Relaxed structures from a DFT study of Rh on Al's site in Ga7AlAs8 (F-43m)

They can include metastable forms and reference structures, such as a clean host or a free molecule. Learned potentials proposed many of the starting structures, and made any amorphous part.

A periodic cell (Al3As32Ga28Rh), relaxed in HSE06 with forces of up to 0.10 eV/Å left:
64
Lattice="0 11.3396 0 -11.3396 0 0 0 0 11.3396" pbc="T T T"
Ga -8.51 2.825 0.022
Ga -5.676 5.658 0.003
As -7.073 1.434 1.446
As -1.411 1.426 1.412
As -9.901 4.262 1.445
As -4.242 4.266 1.425
As -7.069 7.093 1.424
As -1.381 7.102 1.381
As -9.91 9.925 1.413
As -4.234 9.952 1.383
Ga -2.824 0.006 2.824
Ga -11.337 2.838 2.843
Ga -2.802 5.712 2.8
Ga -11.329 8.512 2.825
Ga -5.622 8.528 2.803
Ga -8.497 11.337 2.844
Ga -5.648 2.884 2.885
Ga -8.452 5.688 2.884
As -1.429 4.265 4.243
As -4.204 7.125 4.184
As -7.069 9.904 4.245
As -1.389 9.947 4.236
As -9.919 1.416 4.253
As -4.255 1.407 4.255
As -9.928 7.08 4.256
As -7.037 4.299 4.422
Rh -5.597 5.746 5.613
Ga -2.817 8.518 5.617
Al -11.331 0.005 5.66
Ga -8.513 2.823 5.693
Ga -2.891 2.886 5.652
Ga -0.005 5.659 5.675
Ga -8.45 8.444 5.654
Ga -5.677 11.331 5.675
As -7.099 1.398 7.099
As -1.446 1.435 7.07
As -9.94 4.236 7.099
As -4.434 4.285 7.056
As -7.059 6.898 7.064
As -1.431 7.09 7.067
As -9.901 9.891 7.071
As -4.246 9.903 7.066
Ga -5.697 2.81 8.529
Ga -0.021 2.826 8.506
Ga -8.534 5.638 8.534
Ga -2.888 5.685 8.454
Ga -5.653 8.447 8.453
Ga -0.001 8.495 8.494
Ga -8.508 11.316 8.506
Ga -2.842 11.335 8.493
As -9.922 1.413 9.92
As -4.249 1.407 9.924
As -7.103 4.234 9.942
As -1.444 4.261 9.9
As -9.93 7.089 9.928
As -4.256 7.081 9.929
As -7.074 9.892 9.9
As -1.412 9.925 9.909
Ga -11.337 -0.001 11.336
Al -5.663 0.005 11.331
Ga -2.841 2.837 11.336
Al -11.331 5.671 11.331
Ga -8.498 8.496 11.338
Ga -2.823 8.512 11.328

A periodic cell (Al3As32Ga28Rh, charge -1, net moment 1 μB), relaxed in HSE06:
64
Lattice="0 11.3396 0 -11.3396 0 0 0 0 11.3396" pbc="T T T"
Ga -8.486 2.845 0.007
Ga -2.844 2.84 0.002
Ga -8.494 8.493 0
As -7.065 1.446 1.445
As -1.415 1.422 1.413
As -9.895 4.265 1.436
As -4.247 4.267 1.435
As -7.069 7.09 1.433
As -1.397 7.093 1.387
As -9.912 9.922 1.413
As -4.246 9.937 1.386
Ga -8.493 0.002 2.837
Ga -2.836 0.002 2.823
Ga -11.333 2.84 2.836
Ga -2.816 5.715 2.833
Ga -11.337 8.506 2.822
Ga -5.618 8.514 2.835
Ga -5.665 2.897 2.912
Ga -8.456 5.674 2.897
As -9.926 1.407 4.248
As -1.424 4.25 4.248
As -4.203 7.126 4.221
As -7.084 9.909 4.248
As -1.39 9.949 4.233
As -4.246 1.411 4.259
As -9.931 7.091 4.255
As -7.07 4.293 4.423
Rh -5.616 5.728 5.602
Ga -2.811 8.521 5.623
Al -11.332 0.002 5.663
Ga -8.523 2.816 5.689
Ga -2.844 2.842 5.688
Ga -0.006 5.662 5.671
Ga -8.499 8.49 5.682
Ga -5.676 11.331 5.67
As -4.353 4.245 7.004
As -7.109 6.963 6.993
As -7.087 1.406 7.099
As -1.412 1.408 7.087
As -9.935 4.245 7.1
As -1.43 7.085 7.078
As -9.925 9.925 7.088
As -4.25 9.904 7.074
Ga -2.889 5.639 8.438
Ga -5.693 8.432 8.423
Ga -5.643 2.83 8.493
Ga -0.009 2.83 8.512
Ga -8.514 5.682 8.498
Ga -0.001 8.493 8.501
Ga -8.498 11.326 8.51
Ga -2.842 11.331 8.501
As -9.911 1.421 9.929
As -4.251 1.403 9.933
As -7.086 4.248 9.904
As -1.435 4.261 9.909
As -9.931 7.084 9.935
As -4.266 7.072 9.898
As -7.067 9.892 9.903
As -1.416 9.919 9.917
Ga -11.335 0 11.337
Al -5.668 0.003 11.337
Al -11.334 5.669 11.337
Ga -5.677 5.661 11.337
Ga -2.84 8.495 11.318

A periodic cell (Al3As32Ga28Rh, charge -2, net moment 2 μB), relaxed in HSE06:
64
Lattice="0 11.3396 0 -11.3396 0 0 0 0 11.3396" pbc="T T T"
Ga -2.844 2.838 0.001
Ga -5.672 5.663 0.002
Ga -8.498 8.492 0.002
As -7.082 1.413 1.415
As -1.417 1.421 1.419
As -9.923 4.254 1.414
As -4.255 4.252 1.436
As -7.083 7.081 1.435
As -1.394 7.092 1.394
As -9.916 9.92 1.418
As -4.243 9.941 1.392
Ga -2.84 0.006 2.838
Ga -0.002 2.841 2.845
Ga -2.832 5.717 2.83
Ga -11.328 8.496 2.839
Ga -5.619 8.505 2.829
Ga -8.497 11.333 2.845
Ga -5.715 2.868 2.876
Ga -8.467 5.62 2.876
As -4.211 7.125 4.208
As -1.393 9.942 4.243
As -9.935 1.401 4.251
As -4.257 1.428 4.257
As -7.044 4.292 4.347
As -1.438 4.254 4.255
As -9.907 7.079 4.257
As -7.082 9.898 4.255
Ga -8.491 2.845 5.627
Rh -5.597 5.737 5.6
Ga -2.831 8.505 5.616
Al -11.336 -0.001 5.665
Ga -2.878 2.87 5.715
Ga -0.001 5.663 5.671
Ga -8.466 8.457 5.716
Ga -5.673 11.334 5.671
As -4.348 4.291 7.047
As -7.044 6.986 7.046
As -7.086 1.429 7.085
As -1.416 1.413 7.08
As -9.908 4.249 7.085
As -1.437 7.08 7.08
As -9.923 9.919 7.081
As -4.255 9.9 7.081
Ga -11.338 2.84 8.493
Ga -5.629 2.844 8.491
Ga -2.876 5.621 8.467
Ga -8.493 5.707 8.491
Ga -5.715 8.46 8.465
Ga -0.003 8.49 8.496
Ga -8.494 11.337 8.493
Ga -2.845 11.333 8.496
As -9.916 1.419 9.917
As -4.252 1.401 9.934
As -7.086 4.251 9.906
As -1.415 4.253 9.921
As -9.935 7.084 9.935
As -4.259 7.078 9.906
As -7.082 9.921 9.922
As -1.418 9.917 9.915
Ga -11.337 0 11.335
Al -5.664 -0.001 11.335
Ga -8.493 2.842 11.338
Al -11.337 5.672 11.336
Ga -2.84 8.495 11.328

A periodic cell (Al3As32Ga28Rh, charge -4), relaxed in HSE06:
64
Lattice="0 11.3396 0 -11.3396 0 0 0 0 11.3396" pbc="T T T"
Ga -2.84 2.833 0
Ga -8.494 8.494 0.001
As -7.083 1.391 1.38
As -1.423 1.409 1.421
As -9.932 4.236 1.376
As -4.251 4.246 1.439
As -7.079 7.082 1.439
As -1.403 7.075 1.403
As -9.92 9.91 1.423
As -4.249 9.924 1.403
Ga -2.848 -0.001 2.848
Ga -0.002 2.832 2.838
Ga -8.48 5.586 2.848
Ga -11.331 8.481 2.845
Ga -8.491 11.327 2.84
Ga -5.747 2.861 2.855
Ga -2.883 5.747 2.882
Ga -5.578 8.447 2.882
As -9.936 1.391 4.24
As -1.442 4.245 4.25
As -1.402 9.923 4.248
As -4.255 1.444 4.255
As -7.019 4.32 4.287
As -4.347 6.978 4.343
As -9.887 7.076 4.258
As -7.077 9.888 4.252
Ga -8.449 2.88 5.567
Ga -2.885 8.447 5.574
Al -11.332 11.322 5.648
Ga -2.855 2.859 5.748
Rh -5.656 5.627 5.659
Ga 0.001 5.663 5.664
Ga -5.665 11.334 5.665
Ga -8.457 8.46 5.752
As -4.287 4.318 7.022
As -6.993 6.997 6.995
As -1.378 1.39 7.083
As -7.068 1.462 7.064
As -9.868 4.264 7.061
As -1.44 7.083 7.078
As -9.922 9.941 7.087
As -4.252 9.886 7.077
Ga -5.571 2.877 8.447
Ga -8.451 5.761 8.45
Ga -8.479 0.025 8.478
Ga -11.304 2.848 8.472
Ga -2.847 5.586 8.479
Ga -5.751 8.461 8.459
Ga -0.003 8.495 8.492
Ga -2.842 11.327 8.489
As -9.911 1.421 9.91
As -4.243 1.391 9.935
As -1.375 4.237 9.932
As -7.063 4.262 9.867
As -9.933 7.091 9.931
As -4.256 7.076 9.886
As -7.088 9.941 9.922
As -1.425 9.91 9.918
Ga -8.472 2.847 11.304
Al -11.332 5.682 11.333
Ga -5.666 5.663 11.336
Ga -2.846 8.481 11.332
Ga -11.335 11.333 11.333
Al -5.649 11.323 11.332

A periodic cell (Al3As32Ga28Rh, charge -3, net moment 1 μB), relaxed in HSE06:
64
Lattice="0 11.3396 0 -11.3396 0 0 0 0 11.3396" pbc="T T T"
Ga -2.844 2.835 0.002
Al -11.338 5.673 0.006
Ga -8.502 8.491 0.002
Al -5.663 11.336 0.005
As -7.077 1.428 1.411
As -1.416 1.419 1.422
As -9.908 4.258 1.411
As -4.253 4.254 1.435
As -7.082 7.083 1.436
As -1.409 7.085 1.39
As -9.918 9.92 1.422
As -4.25 9.928 1.391
Ga -8.49 0.002 2.839
Ga -11.334 2.845 2.839
Ga -0.001 8.49 2.831
Ga -2.846 11.335 2.832
Ga -5.722 2.889 2.895
Ga -8.448 5.614 2.894
Ga -2.86 5.739 2.855
Ga -5.597 8.476 2.855
As -9.924 1.411 4.248
As -1.44 4.251 4.247
As -7.084 9.898 4.248
As -1.412 9.923 4.244
As -4.248 1.428 4.252
As -4.314 7.022 4.278
As -9.909 7.088 4.252
As -6.97 4.367 4.378
Ga -8.452 2.885 5.595
Ga -2.878 8.457 5.587
Al 0.001 11.336 5.647
Ga -2.819 2.816 5.725
Ga -0.002 5.663 5.663
Ga -8.518 8.516 5.724
Ga -5.672 11.335 5.664
Rh -5.601 5.734 5.759
As -4.282 4.222 7.008
As -7.113 7.053 7.008
As -7.077 1.446 7.074
As -1.379 1.382 7.1
As -9.891 4.26 7.075
As -1.447 7.075 7.073
As -4.26 9.888 7.073
As -9.953 9.957 7.099
Ga -2.875 5.586 8.446
Ga -5.749 8.46 8.446
Ga -8.486 0.016 8.489
Ga -11.32 2.849 8.49
Ga -5.594 2.848 8.471
Ga -8.487 5.741 8.472
Ga -0.015 8.488 8.495
Ga -2.85 11.321 8.495
As -9.91 1.425 9.922
As -4.247 1.386 9.944
As -7.071 4.264 9.872
As -1.404 4.25 9.928
As -9.95 7.089 9.942
As -4.266 7.069 9.873
As -7.087 9.93 9.928
As -1.425 9.912 9.918
Ga -11.337 -0.001 11.336
Ga -8.476 2.859 11.32
Ga -5.67 5.665 11.332
Ga -2.855 8.482 11.314

A periodic cell (Al3As32Ga28Rh, net moment 2 μB), relaxed in HSE06:
64
Lattice="0 11.3396 0 -11.3396 0 0 0 0 11.3396" pbc="T T T"
Al -0.002 5.676 0.006
Al -5.66 11.334 0.005
As -7.072 1.439 1.43
As -1.412 1.422 1.413
As -9.896 4.263 1.43
As -4.24 4.266 1.415
As -7.07 7.096 1.415
As -1.421 7.083 1.409
As -9.914 9.924 1.413
As -4.252 9.914 1.408
Ga -8.498 0.011 2.832
Ga -11.325 2.839 2.831
Ga -2.842 5.691 2.85
Ga -5.644 8.494 2.85
Ga -0.006 8.507 2.818
Ga -2.828 11.329 2.818
Ga -5.634 2.867 2.866
Ga -8.468 5.702 2.866
As -4.239 1.401 4.247
As -1.412 4.253 4.24
As -9.933 7.096 4.248
As -7.083 9.924 4.24
As -1.416 9.918 4.242
As -9.915 1.422 4.255
As -7.04 4.294 4.338
As -4.296 7.039 4.285
Ga -2.846 8.49 5.643
Ga -8.499 2.837 5.686
Ga -2.801 2.807 5.652
Rh -5.67 5.666 5.726
Ga 0.001 5.665 5.663
Ga -8.528 8.535 5.653
Ga -5.67 11.337 5.664
Al -0.001 11.335 5.653
As -4.271 4.204 7.018
As -7.132 7.065 7.019
As -7.083 1.411 7.09
As -1.398 1.402 7.092
As -9.925 4.254 7.091
As -1.421 7.087 7.073
As -9.934 9.938 7.092
As -4.249 9.915 7.073
Ga -8.501 0.001 8.507
Ga -11.334 2.834 8.507
Ga -5.655 2.826 8.496
Ga -8.51 5.681 8.496
Ga -2.86 5.668 8.459
Ga -5.669 8.477 8.459
Ga 0 8.499 8.502
Ga -2.837 11.336 8.501
As -9.913 1.422 9.93
As -4.253 1.406 9.928
As -7.081 4.254 9.9
As -1.426 4.258 9.908
As -9.931 7.082 9.928
As -4.259 7.078 9.904
As -7.079 9.909 9.91
As -1.416 9.92 9.918
Ga -11.336 0.001 11.337
Ga -8.488 2.848 11.336
Ga -2.836 2.836 11.332
Ga -5.672 5.664 11.33
Ga -8.501 8.499 11.333
Ga -2.836 8.499 11.328

A periodic cell (Al3As32Ga28Rh, charge -1, net moment 3 μB), relaxed in HSE06:
64
Lattice="0 11.3396 0 -11.3396 0 0 0 0 11.3396" pbc="T T T"
Al -0.004 5.675 0.003
Al -5.661 11.332 0.002
As -7.084 1.413 1.403
As -1.415 1.421 1.418
As -9.923 4.252 1.402
As -4.248 4.253 1.421
As -7.083 7.087 1.422
As -1.417 7.084 1.416
As -9.915 9.92 1.416
As -4.253 9.919 1.416
Ga -8.497 0.001 2.836
Ga -11.333 2.84 2.837
Ga -5.685 2.844 2.838
Ga -8.492 5.65 2.839
Ga 0.001 8.502 2.834
Ga -2.835 11.337 2.834
Ga -2.855 5.698 2.853
Ga -5.638 8.481 2.853
As -4.249 1.424 4.249
As -1.423 4.255 4.247
As -9.912 7.087 4.249
As -7.081 9.912 4.248
As -9.928 1.406 4.254
As -7.07 4.266 4.256
As -4.289 7.047 4.289
As -1.416 9.92 4.253
Ga -8.49 2.847 5.635
Ga -2.854 8.482 5.638
Ga -5.667 -0.001 5.665
Ga -2.839 2.845 5.684
Rh -5.686 5.649 5.685
Ga -11.336 5.669 5.665
Ga -8.491 8.497 5.685
Al -0.003 11.332 5.661
As -7.078 1.432 7.077
As -1.405 1.412 7.084
As -9.904 4.258 7.078
As -4.256 4.267 7.069
As -7.068 7.08 7.068
As -1.421 7.087 7.08
As -9.923 9.931 7.084
As -4.249 9.915 7.08
Ga -8.493 0.011 8.492
Ga -2.838 0.002 8.498
Ga -11.326 2.842 8.491
Ga -5.637 2.848 8.488
Ga -8.488 5.7 8.487
Ga -2.839 5.652 8.49
Ga -11.333 8.497 8.497
Ga -5.684 8.497 8.49
As -9.919 1.417 9.918
As -4.256 1.408 9.927
As -7.078 4.259 9.904
As -1.405 4.251 9.921
As -9.928 7.079 9.928
As -4.249 7.086 9.912
As -7.085 9.931 9.921
As -1.416 9.918 9.914
Ga -8.492 2.843 11.325
Ga -2.836 2.837 11.333
Ga -5.667 5.67 11.337
Ga -8.498 8.499 11.333
Ga -2.835 8.501 11.338
Ga -11.338 11.338 11.337

A periodic cell (Al3As32Ga28Rh, charge +2), relaxed in DD-RSH-CAM:
64
Lattice="0 11.3396 0 -11.3396 0 0 0 0 11.3396" pbc="T T T"
Al -0.009 5.693 0.008
Ga -2.822 8.512 0.012
Al -5.644 11.327 0.008
As -7.089 1.42 1.407
As -1.414 1.416 1.414
As -9.915 4.249 1.406
As -4.244 4.251 1.397
As -7.084 7.09 1.393
As -1.441 7.078 1.442
As -9.92 9.924 1.415
As -4.258 9.893 1.44
Ga -8.508 0.011 2.826
Ga -11.325 2.828 2.824
Ga -5.613 2.823 2.811
Ga -8.511 5.723 2.81
Ga -0.011 8.513 2.823
Ga -2.824 11.323 2.821
Ga -2.853 5.627 2.854
Ga -5.71 8.481 2.852
As -4.244 1.4 4.243
As -1.396 4.253 4.245
As -9.936 7.09 4.243
As -7.081 9.939 4.245
As -9.913 1.424 4.26
As -7.04 4.296 4.253
As -1.441 9.896 4.257
As -4.364 6.973 4.369
Ga -2.814 2.827 5.611
Ga -8.509 8.522 5.61
Al -0.008 11.326 5.645
Ga -5.667 0.006 5.667
Ga -8.496 2.839 5.692
Rh -5.723 5.613 5.713
Ga -11.331 5.67 5.667
Ga -2.85 8.486 5.711
As -4.258 4.307 7.033
As -7.03 7.078 7.033
As -7.078 1.416 7.08
As -1.409 1.422 7.084
As -9.921 4.256 7.077
As -1.396 7.09 7.084
As -9.913 9.925 7.086
As -4.245 9.941 7.082
Ga -8.502 0.012 8.502
Ga -2.825 0.013 8.508
Ga -11.324 2.833 8.501
Ga -5.692 2.844 8.494
Ga -8.493 5.643 8.492
Ga -2.812 5.725 8.513
Ga -11.323 8.51 8.51
Ga -5.611 8.525 8.511
As -9.926 1.41 9.925
As -4.263 1.425 9.909
As -1.407 4.248 9.914
As -7.078 4.259 9.92
As -9.909 7.072 9.909
As -4.246 7.093 9.935
As -7.088 9.927 9.914
As -1.416 9.92 9.917
Ga -8.502 2.834 11.322
Ga -2.825 2.826 11.324
Ga -5.665 5.668 11.332
Ga -8.511 8.512 11.325
Ga 0 11.336 11.337

A periodic cell (Al3As32Ga28Rh, charge +1, net moment 1 μB), relaxed in DD-RSH-CAM:
64
Lattice="0 11.3396 0 -11.3396 0 0 0 0 11.3396" pbc="T T T"
Ga -8.504 2.831 0.001
Al 0 5.681 0
Ga -2.822 8.514 0.003
Al -5.655 11.336 -0.001
As -7.077 1.429 1.427
As -1.413 1.422 1.412
As -9.906 4.259 1.426
As -4.239 4.265 1.413
As -7.071 7.097 1.412
As -1.409 7.086 1.409
As -9.914 9.923 1.412
As -4.25 9.926 1.408
Ga -8.501 0.004 2.833
Ga -11.332 2.835 2.832
Ga -5.624 2.855 2.846
Ga -8.481 5.711 2.846
Ga -2.835 5.686 2.835
Ga -5.65 8.5 2.834
Ga -0.003 8.513 2.822
Ga -2.822 11.332 2.822
As -4.249 1.4 4.248
As -1.413 4.265 4.239
As -9.935 7.087 4.248
As -7.071 9.922 4.239
As -1.41 9.926 4.249
As -9.922 1.414 4.255
As -7.06 4.276 4.332
As -4.293 7.044 4.291
Ga -2.849 2.856 5.624
Ga -8.479 8.488 5.625
Ga -2.835 8.5 5.65
Ga -8.515 2.821 5.694
Rh -5.679 5.656 5.674
Ga 0.001 5.665 5.671
Ga -5.672 11.337 5.671
Al 0 11.336 5.654
As -7.089 1.405 7.089
As -1.427 1.43 7.075
As -9.931 4.247 7.089
As -4.337 4.28 7.059
As -7.055 6.998 7.057
As -1.413 7.096 7.071
As -9.906 9.908 7.075
As -4.239 9.922 7.07
Ga -2.833 0.005 8.5
Ga -5.694 2.822 8.515
Ga -0.002 2.831 8.504
Ga -8.514 5.642 8.514
Ga -2.847 5.712 8.481
Ga -11.33 8.502 8.501
Ga -5.624 8.489 8.48
Ga -8.504 11.333 8.504
As -9.923 1.412 9.922
As -4.255 1.415 9.921
As -7.089 4.247 9.93
As -1.427 4.259 9.905
As -9.922 7.079 9.921
As -4.249 7.088 9.935
As -7.076 9.908 9.906
As -1.413 9.922 9.912
Ga -2.833 2.835 11.331
Ga -5.671 5.664 11.338
Ga -8.502 8.502 11.331
Ga -11.338 11.337 11.337

A periodic cell (Al3As32Ga28Rh), relaxed in DD-RSH-CAM with forces of up to 0.10 eV/Å left:
64
Lattice="0 11.3396 0 -11.3396 0 0 0 0 11.3396" pbc="T T T"
Ga -8.511 2.824 0.022
Ga -5.676 5.658 0.003
As -7.069 1.434 1.445
As -1.411 1.427 1.412
As -9.901 4.266 1.444
As -4.242 4.266 1.426
As -7.069 7.093 1.425
As -1.377 7.1 1.377
As -9.91 9.925 1.413
As -4.236 9.956 1.379
Ga -2.825 0.007 2.825
Ga -11.337 2.839 2.844
Ga -2.801 5.713 2.799
Ga -11.328 8.511 2.826
Ga -5.621 8.529 2.802
Ga -8.495 11.336 2.845
Ga -5.649 2.888 2.888
Ga -8.448 5.686 2.888
As -1.43 4.266 4.244
As -4.206 7.123 4.185
As -7.069 9.903 4.245
As -1.385 9.951 4.239
As -9.921 1.414 4.256
As -4.256 1.408 4.256
As -9.927 7.08 4.256
As -7.033 4.303 4.43
Rh -5.597 5.747 5.613
Ga -2.816 8.518 5.615
Al -11.331 0.005 5.662
Ga -8.514 2.823 5.694
Ga -2.895 2.89 5.653
Ga -0.005 5.659 5.675
Ga -8.447 8.44 5.655
Ga -5.677 11.33 5.675
As -7.099 1.396 7.099
As -1.445 1.434 7.066
As -9.942 4.235 7.099
As -4.442 4.288 7.053
As -7.056 6.889 7.06
As -1.432 7.09 7.067
As -9.902 9.892 7.066
As -4.246 9.902 7.066
Ga -5.655 8.443 8.449
Ga -5.698 2.809 8.53
Ga -0.021 2.825 8.507
Ga -8.535 5.636 8.535
Ga -2.891 5.683 8.451
Ga -0.001 8.495 8.492
Ga -8.509 11.315 8.506
Ga -2.842 11.334 8.492
As -9.922 1.413 9.92
As -4.251 1.405 9.926
As -7.103 4.234 9.944
As -1.443 4.266 9.9
As -9.933 7.087 9.93
As -4.256 7.081 9.928
As -7.069 9.893 9.9
As -1.412 9.925 9.908
Ga -11.337 -0.001 11.337
Al -5.665 0.006 11.331
Ga -2.841 2.839 11.336
Al -11.33 5.67 11.331
Ga -8.497 8.496 11.338
Ga -2.824 8.511 11.327

A periodic cell (Al3As32Ga28Rh, charge -1, net moment 1 μB), relaxed in DD-RSH-CAM:
64
Lattice="0 11.3396 0 -11.3396 0 0 0 0 11.3396" pbc="T T T"
Al -5.67 0.003 0
Ga -8.485 2.845 0.006
Ga -2.844 2.84 0.002
Al -11.333 5.667 0
Ga -8.493 8.493 0
As -7.062 1.446 1.444
As -1.414 1.423 1.413
As -9.895 4.268 1.435
As -4.247 4.268 1.434
As -7.069 7.09 1.432
As -1.395 7.091 1.383
As -9.911 9.923 1.412
As -4.247 9.939 1.382
Ga -8.491 0.002 2.837
Ga -2.836 0.003 2.823
Ga -11.333 2.842 2.837
Ga -2.813 5.713 2.831
Ga -11.337 8.505 2.822
Ga -5.62 8.516 2.833
Ga -5.663 2.897 2.913
Ga -8.457 5.676 2.897
As -9.928 1.405 4.25
As -1.425 4.249 4.25
As -4.2 7.129 4.218
As -7.085 9.908 4.249
As -1.386 9.954 4.234
As -4.245 1.411 4.261
As -9.932 7.092 4.256
As -7.073 4.291 4.419
Rh -5.619 5.727 5.591
Ga -2.808 8.524 5.624
Al -11.332 0.003 5.664
Ga -8.524 2.814 5.692
Ga -2.845 2.843 5.693
Ga -0.006 5.662 5.671
Ga -8.499 8.489 5.686
Ga -5.676 11.331 5.671
As -4.357 4.247 7.001
As -7.108 6.96 6.991
As -7.086 1.406 7.102
As -1.409 1.405 7.085
As -9.936 4.246 7.102
As -1.432 7.084 7.08
As -9.927 9.928 7.085
As -4.251 9.902 7.075
Ga -2.89 5.634 8.437
Ga -5.697 8.43 8.422
Ga -5.639 2.83 8.495
Ga -0.009 2.829 8.513
Ga -8.515 5.684 8.499
Ga -0.001 8.493 8.5
Ga -8.498 11.326 8.511
Ga -2.843 11.331 8.5
As -9.91 1.421 9.93
As -4.255 1.399 9.938
As -7.085 4.248 9.902
As -1.432 4.264 9.913
As -9.935 7.081 9.939
As -4.266 7.071 9.894
As -7.063 9.895 9.905
As -1.416 9.918 9.916
Ga -11.335 0 11.336
Ga -5.676 5.661 11.335
Ga -2.842 8.493 11.316

A periodic cell (Al3As32Ga28Rh, charge -2, net moment 2 μB), relaxed in DD-RSH-CAM:
64
Lattice="0 11.3396 0 -11.3396 0 0 0 0 11.3396" pbc="T T T"
Ga -2.844 2.839 0.002
Ga -5.673 5.663 0
Ga -8.497 8.492 0.002
As -7.08 1.41 1.411
As -1.417 1.421 1.418
As -4.257 4.25 1.436
As -9.925 4.257 1.41
As -7.086 7.079 1.435
As -1.391 7.092 1.391
As -9.916 9.92 1.417
As -4.244 9.944 1.389
Ga -2.841 0.008 2.84
Ga -0.003 2.841 2.845
Ga -2.826 5.712 2.825
Ga -11.326 8.495 2.84
Ga -5.624 8.51 2.824
Ga -8.496 11.333 2.845
Ga -5.719 2.867 2.876
Ga -8.468 5.616 2.876
As -4.198 7.139 4.195
As -1.39 9.945 4.243
As -9.94 1.396 4.254
As -4.258 1.429 4.257
As -7.047 4.289 4.346
As -1.438 4.251 4.258
As -9.905 7.078 4.257
As -7.085 9.898 4.257
Ga -8.494 2.842 5.624
Rh -5.587 5.747 5.589
Ga -2.826 8.51 5.622
Ga -2.878 2.868 5.719
Ga 0 5.663 5.671
Ga -8.467 8.457 5.72
Al -11.338 11.337 5.666
Ga -5.674 11.335 5.672
As -4.347 4.288 7.05
As -7.047 6.987 7.048
As -7.087 1.431 7.085
As -1.413 1.411 7.078
As -9.906 4.249 7.085
As -1.437 7.078 7.083
As -9.925 9.923 7.079
As -4.257 9.899 7.083
Ga -11.337 2.84 8.493
Ga -5.627 2.841 8.495
Ga -2.876 5.617 8.468
Ga -8.496 5.71 8.494
Ga -5.72 8.459 8.467
Ga -0.003 8.49 8.495
Ga -8.494 11.337 8.492
Ga -2.845 11.333 8.496
As -9.915 1.419 9.916
As -4.255 1.396 9.94
As -7.086 4.251 9.905
As -1.411 4.255 9.924
As -9.941 7.081 9.94
As -4.26 7.078 9.905
As -7.08 9.924 9.925
As -1.418 9.917 9.915
Ga -11.337 0 11.335
Ga -8.493 2.842 11.337
Al 0.001 5.67 11.338
Ga -2.841 8.494 11.326
Al -5.666 11.337 11.337

A periodic cell (Al3As32Ga28Rh, charge -4), relaxed in DD-RSH-CAM:
64
Lattice="0 11.3396 0 -11.3396 0 0 0 0 11.3396" pbc="T T T"
Ga -2.841 2.834 -0.001
Ga -8.491 8.493 -0.001
As -7.079 1.391 1.378
As -1.423 1.408 1.421
As -9.932 4.239 1.374
As -4.251 4.247 1.44
As -7.079 7.082 1.44
As -1.405 7.071 1.405
As -9.918 9.909 1.423
As -4.253 9.923 1.405
Ga -0.001 2.833 2.839
Ga -8.479 5.587 2.849
Ga -11.332 8.48 2.847
Ga -8.49 11.327 2.842
Ga -2.851 -0.001 2.851
Ga -5.748 2.862 2.857
Ga -2.886 5.747 2.885
Ga -5.578 8.444 2.886
As -9.938 1.389 4.246
As -1.443 4.245 4.25
As -4.256 1.447 4.256
As -7.016 4.326 4.29
As -4.353 6.973 4.349
As -9.885 7.077 4.259
As -7.078 9.886 4.253
As -1.405 9.922 4.252
Ga -8.448 2.882 5.563
Ga -2.889 8.443 5.574
Al -11.334 11.319 5.647
Ga -2.857 2.86 5.749
Rh -5.654 5.624 5.657
Ga -11.338 5.663 5.664
Ga -5.665 11.334 5.666
Ga -8.454 8.457 5.754
As -4.29 4.323 7.019
As -6.986 6.989 6.988
As -1.376 1.389 7.079
As -7.066 1.466 7.063
As -9.864 4.265 7.061
As -1.441 7.083 7.078
As -9.921 9.943 7.082
As -4.253 9.884 7.077
Ga -5.568 2.88 8.446
Ga -8.448 5.766 8.447
Ga -8.477 0.028 8.476
Ga -11.303 2.849 8.47
Ga -2.849 5.586 8.479
Ga -5.754 8.457 8.456
Ga -0.001 8.494 8.49
Ga -2.843 11.328 8.488
As -9.911 1.421 9.91
As -4.249 1.389 9.937
As -1.373 4.241 9.933
As -7.063 4.263 9.863
As -9.936 7.087 9.933
As -4.257 7.077 9.884
As -7.084 9.943 9.92
As -1.426 9.909 9.917
Ga -8.47 2.848 11.302
Al -11.334 5.682 11.336
Ga -5.666 5.664 11.335
Ga -2.847 8.48 11.333
Ga -11.335 11.333 11.333
Al -5.648 11.32 11.334

A periodic cell (Al3As32Ga28Rh, charge -3, net moment 1 μB), relaxed in DD-RSH-CAM:
64
Lattice="0 11.3396 0 -11.3396 0 0 0 0 11.3396" pbc="T T T"
Ga -2.845 2.837 0.002
Al 0 5.673 0.007
Ga -8.5 8.49 0.002
Al -5.663 11.335 0.007
As -7.073 1.426 1.407
As -1.417 1.419 1.422
As -9.909 4.261 1.407
As -4.255 4.253 1.437
As -7.083 7.081 1.437
As -1.409 7.083 1.389
As -9.917 9.92 1.422
As -4.253 9.928 1.389
Ga -8.49 0.003 2.839
Ga -11.333 2.846 2.839
Ga -0.001 8.488 2.832
Ga -2.847 11.335 2.833
Ga -5.726 2.889 2.896
Ga -8.448 5.609 2.895
Ga -2.86 5.738 2.856
Ga -5.598 8.476 2.856
As -1.439 4.25 4.248
As -7.085 9.898 4.248
As -1.412 9.923 4.246
As -9.927 1.408 4.253
As -4.249 1.429 4.251
As -4.317 7.02 4.277
As -9.907 7.087 4.251
As -6.965 4.372 4.377
Ga -8.449 2.888 5.588
Ga -2.879 8.456 5.586
Al -0.001 11.334 5.647
Ga -2.818 2.815 5.725
Ga 0 5.663 5.663
Ga -8.52 8.517 5.725
Ga -5.672 11.336 5.664
Rh -5.595 5.74 5.764
As -4.28 4.222 7.009
As -7.113 7.054 7.008
As -7.078 1.449 7.072
As -1.375 1.38 7.098
As -9.888 4.259 7.073
As -1.448 7.075 7.073
As -4.26 9.887 7.073
As -9.955 9.961 7.097
Ga -2.875 5.584 8.447
Ga -5.751 8.46 8.447
Ga -8.485 0.017 8.489
Ga -5.592 2.848 8.471
Ga -11.318 2.851 8.49
Ga -8.487 5.743 8.472
Ga -0.015 8.486 8.494
Ga -2.851 11.321 8.494
As -9.91 1.426 9.922
As -4.251 1.383 9.947
As -7.07 4.265 9.869
As -1.402 4.254 9.93
As -9.954 7.084 9.946
As -4.267 7.068 9.871
As -7.083 9.932 9.93
As -1.425 9.912 9.918
Ga -11.337 -0.001 11.336
Ga -8.474 2.861 11.318
Ga -5.671 5.665 11.333
Ga -2.856 8.48 11.313
